LaNi2Ga5 (space group Immm, #71) | r²SCAN | λ 0.35 | relative contribution of the three lowest phonon branches to λ 27 % | superconducting critical temperature T_c 0.00 K | superconducting Tc from anisotropic theory 0.00 K | Sommerfeld constant γ including the electron-phonon factor (1 + λ) 8.0 mJ/(K² mol of formula units) | electronic density of states N(E_F) for both spin directions 0.31 per eV per atom